orthorhombic TaW3B4 in Pmm2
functional: r²SCAN
states at the Fermi level: 0.31 per eV per atom

tetragonal Y8AuGe5 in I-4
functional: r²SCAN
states at the Fermi level: 0.50 per eV per atom

monoclinic Mg8Pt2Ga in C2/m
functional: r²SCAN
states at the Fermi level: 0.29 per eV per atom

Hf2TiRu in P4/mmm
functional: r²SCAN
states at the Fermi level: 0.94 per eV per atom

tetragonal MgZr4Pd in P4/mmm
functional: r²SCAN
states at the Fermi level: 0.78 per eV per atom

tetragonal Ba2Sr4Sb3O2 in I4/mmm
functional: r2SCAN+rVV10
states at the Fermi level: 0.48 per eV per atom

tetragonal Ti5NiIr4 in P4/mmm
functional: r²SCAN
states at the Fermi level: 0.95 per eV per atom

PdPt2Al2 in P4/mbm
functional: r²SCAN
states at the Fermi level: 0.33 per eV per atom

tetragonal YZrBi in P4/nmm
functional: r2SCAN+rVV10
states at the Fermi level: 0.76 per eV per atom

LaMg12 in I4/mmm
functional: r²SCAN
states at the Fermi level: 0.37 per eV per atom

orthorhombic In3Te in Imma
functional: r2SCAN+rVV10
states at the Fermi level: 0.36 per eV per atom

orthorhombic CuPtPSe2 in Cmc2_1
functional: r²SCAN
states at the Fermi level: 0.078 per eV per atom

tetragonal LaNiRuB2 in I-4m2
functional: r²SCAN
states at the Fermi level: 0.39 per eV per atom

tetragonal Ba2Sr4Bi3F2 in I4/mmm
functional: r2SCAN+rVV10
states at the Fermi level: 0.46 per eV per atom

orthorhombic BaPt2Zn5 in Immm
functional: r²SCAN
states at the Fermi level: 0.45 per eV per atom

Heusler Co2FeSn in Fm-3m
functional: r²SCAN
states at the Fermi level: 0.14 per eV per atom

tetragonal Mn3Pd12Zn in P4/mmm
functional: r²SCAN
states at the Fermi level: 0.86 per eV per atom

tetragonal TaCrIr2 in P4/mmm
functional: r²SCAN
states at the Fermi level: 0.32 per eV per atom

Ti2Zn5Si in Pbam
functional: r²SCAN
states at the Fermi level: 0.37 per eV per atom

trigonal Ti8Si2C3N3 in P-3m1
functional: r²SCAN
states at the Fermi level: 0.31 per eV per atom

TiPtGa2 in P4/mmm
functional: r²SCAN
states at the Fermi level: 0.47 per eV per atom

monoclinic BaMg3Ga2 in C2/m
functional: r²SCAN
states at the Fermi level: 0.43 per eV per atom

orthorhombic ScTi2NiCu2Al3 in Amm2
functional: r²SCAN
states at the Fermi level: 0.59 per eV per atom

monoclinic Zr6RuIr5 in P2/m
functional: r²SCAN
states at the Fermi level: 0.63 per eV per atom